* a-Ga-Zn-O (cation ratio Ga:Zn = 2:1), Ga atom (bonded to 4 O at 1.79 to 1.91 Å), quenched sample no. 1, free of defects: r²SCAN (remark: such values missed their lab check; a learned potential made the glass) quadrupole coupling C_Q of ⁷¹Ga 23.5 MHz, field-gradient asymmetry η 0.52
* c-Ge (Fd-3m) at a substitutional B doping level of 3.4×10²⁰ cm⁻³ (atomic fraction 0.781%), periodic neutral impurities, r2SCAN lattice of the undoped host, spin-orbit coupling neglected, conduction band minimum taken at the L point: LAK on r2SCAN geometries (remark: not checked against measurements) dopant scattering potential for holes (rms matrix element times cell volume, between states 0.48 Å⁻¹ apart and 0.28 eV from the band edge) 16 eV Å³
* a-In-Zn-O (cation ratio In:Zn = 1:1), In atom (bonded to 6 O at 2.05 to 2.41 Å), quenched sample no. 1, free of defects: HSE06 on r2SCAN geometries (remark: such values missed their lab check, which had only other elements; a learned potential made the glass) quadrupole coupling C_Q of ¹¹⁵In 336 MHz
* TaB2 (P6/mmm), H migration by the interstitial mechanism, at the highest saddle for diffusion in three dimensions, H next to 2 B: r²SCAN (remark: the real crystal is probably full of vacancies, unlike this ideal one; rough, from a coarse k-mesh) relaxation volume 4.8 Å³
* solid Os(C6H8)(C6H6) (C6H8 has SMILES C1=CCCC=C1), molecular crystal, space group P212121, 4 formula units per primitive cell, hypothetical packing copied from the Ru analogue: rev-vdW-DF2 (remark: this method missed its lab check on differences between like compounds; this functional's sublimation energies depend on the pseudopotentials) static sublimation energy (no vibrations) 102.9 kJ/mol, sublimation enthalpy at 298 K (estimated as the static energy minus 2RT) 97.9 kJ/mol, energy to separate the crystal into unrelaxed molecules 104.0 kJ/mol, energy change of a free molecule on relaxing from its shape in the crystal -1.1 kJ/mol
* magnesium- and silicon-codoped wurtzite AlN, with 25% and 25% of cation sites occupied, respectively, 0 GPa, one Al24Mg12Si12N48 quasirandom supercell, lowest of the unconstrained ferroelectric switching paths found, 48 formula units: HSE06 on r2SCAN+rVV10 geometries (remark: not checked against measurements) switching barrier 92.0 meV per formula unit
* gaseous SeCl(OiPr)⁻, doublet, anion of: chloro(isopropoxo)selenium: ωB97X-D3(BJ) Se-Cl distance 2.622 Å, Se-O distance 1.871 Å, Cl-Se-O angle 161 degrees
* monoclinic HfO2 (P21/c), N on O's site next to Si on Hf's site, charge +2, spin 1/2, on the O site with 3 Hf at a mean 2.08 Å, about C1 symmetry, nucleus: O with 3 Hf at 2.04 to 2.12 Å, 2.61 Å from the atom with the most spin: HSE06 net p spin on the atom (in its PAW sphere) 0.016 electrons
* slab of Si(110) whose top-layer atoms are each capped with one H, etch step (*Si)(*SiH)2SiH + HF(g) + H2O(g) → (*SiH)2SiHF + *SiH + H2O(g) (HF breaking the Si-Si back bond, with H2O as the proton's relay), computational cell spanning 1.25 nm² in the surface plane: rev-vdW-DF2//r2SCAN+rVV10 (remark: not checked against measurements) co-adsorption energy of both molecules before reaction (negative if bound) -0.66 eV, reaction energy (from the separated reactants to the separated products) -0.58 eV, reaction energy (from the separated reactants to the separated products, at the best site found) -0.64 eV, reaction energy (from the separated reactants to the adsorbed products, before desorption) -0.79 eV, desorption energy of the gaseous product 0.21 eV
* gas-phase reaction BMe2(NHtBu) → BMe2(NH2) + Me2C=CH2: ωB97M-V//PBE0-D3(BJ) (remark: not checked against measurements) reaction enthalpy at 298 K 56.4 kJ/mol, Gibbs energy of reaction at 298 K and 1 bar 4 kJ/mol, Gibbs energy of reaction at 500 K and 1 bar -31 kJ/mol, Gibbs energy of reaction at 700 K and 1 bar -67 kJ/mol
* a-In–Ga–Zn–O with cation ratio In:Ga:Zn = 1:3:6, O atom (bonded to 2 Ga and 1 Zn; 3.76 Å from the defect) at interstitial H (charge -1; as a hydroxyl; nearest metals Zn at 2.5 Å, Zn at 2.6 Å, Zn at 2.7 Å, Ga at 2.8 Å and Ga at 2.8 Å): r²SCAN (remark: not checked against measurements; a learned potential made the glass; metals trap two of the electrons, and in HSE06 such forms are almost never as stable as charge +1; without the cell's charged background, about 0.2 eV higher per unit of positive charge; with the core hole its sign may differ) initial-state O 1s binding-energy shift (relative to its element's mean in the defect-free film) 0.38 eV, initial-state O 1s binding-energy shift (relative to the same atom without the defect) -0.15 eV
* pristine TiN (100) facet, N atom (bonded to 2 H, and to Ti of the surface) of intact adsorbed NH2, surface coverage 0.86 nm⁻²: r2SCAN ΔSCF on r2SCAN+rVV10 geometries (remark: its lab check passed, but had no case like this; the hole is probably overscreened in this small cell) core-level N 1s binding energy (from the Fermi level, calibrated to one measured line) 397.68 eV, core-level N 1s binding-energy shift (relative to the substrate's own line) 0.46 eV, final-state (screening) part of the N 1s shift (relative to the substrate's own line) 1.33 eV